Simulation summary

| crystal | case | theory | remark | net Sc growth per cycle (100 °C) [atoms/nm²] | net Sc growth per cycle (200 °C) [atoms/nm²] |
|---|---|---|---|---|---|
| thermal ALD of ScSi on Sc/Si-terminated ScSi(010) (axes c < a < b) from ScCp3, then SiCl4, then H2 | doses: 10 Pa for 2 s then 100 Pa for 10 s then 100 Pa for 10 s, with 5 s purges | a mean-field microkinetic model on r2SCAN+rVV10//rev-vdW-DF2 (worse than guessing on published processes) | this model missed its lab check; the model has no silicide that is richer in Si; the precursor already loosens a ligand as it lands; the model has no sink for the precursor's carbon, so any that stays limits growth; some by-products' volatility is assumed; saturation is unsure, as dense layers rebuild the surface; no growth of ScSi, with solid ScCl3 favoured; that may be false, as this functional puts deposition too far uphill | 0.00 | 0.00 |